LDA predicts that ordered Sn0.25Ge0.625Si0.125 (No. 39) has a ΔE vs. I-4 order of 6.784 meV/atom.